DFT results

zinc-blende GaAs (F-43m), Br on As's site, charge +2
functional: DFT-PBEsol
d_Br–Ga (4 nearest Ga): 2.77 Å
Br–Ga stretching force constant for the 4 nearest Ga neighbors: 0.4 eV/Å²